First-principles data

cubic As<sub>3</sub>Ga<sub>4</sub>P [P-43m], O<sub>As</sub> defect by r2SCAN with HSE06 band edges => no-phonon line energy for electron trapping by the defect in charge state 0 0.92 eV, lattice relaxation energy for electron capture by the 0 charge state 0.72 eV, ⟨ħω⟩ (e⁻ capture, initial q = 0) 8 meV, lower-bound estimate of the Huang–Rhys parameter S for electron trapping in charge state 0 94.5, classical CC-diagram barrier to nonradiative electron trapping by a defect of charge 0 0.01 eV